Simulation summary

Within PBE+D3(BJ), a 2D slab of Ni2SeTe [R3m, no. 160] (1 monolayer) is found to have an average nearest-neighbor distance ⟨d_NN⟩ of 2.372 Å, a thickness t measured between outermost atomic centres of 3.558 Å and a cell parameter a of 3.716 Å.

Within PBEsol, K at the Sr position (K_Sr) in SrPtSi [P213, no. 198] (1 of 8 replaced) is found to have an electronic DOS in a window of about ±0.4 eV centered on the Fermi energy of 0.277 states/eV per atom.

Within PW91, Bi at the Si position (Bi_Si) in chalcopyrite ZnSiAs2 (1 of 8 replaced) is found to have a calculated ε(lowest unoccupied) − ε(highest occupied) of 0.000 eV.

Within PBE, the (11-20) surface of In4GaAs2Sb3 [R3m] (4.5 Å film) is found to have an IP of 4.96 eV.

Neutral interstitial S (S_i) in SrS2 [I4/mcm, no. 140] (supercell of 24 atoms, under sulfur-rich conditions) was studied in LDA (remark: doubtful: it includes the strain energy of another functional's geometry), where its E_form equals 0.86 eV.

A neutral Nb-site vacancy (V_Nb) in TaNbC2 [P-6m2, no. 187] (32 atoms per supercell, pure elements as reference) was studied in LDA (remark: doubtful: it includes the strain energy of another functional's geometry), where its E_form equals 5.32 eV.

InGaPSb [Pmm2] (under -1.6% of biaxial strain in the (001) plane (on the ordered crystal's own axes)) was studied in PBE, where its calculated ε(lowest unoccupied) − ε(highest occupied) equals 0.000 eV.

Within PET-OMAD-S (machine-learned potential), CuPt-ordered InAlP2 [R3m] is found to have an atomic volume of 22.8 Å^3/atom.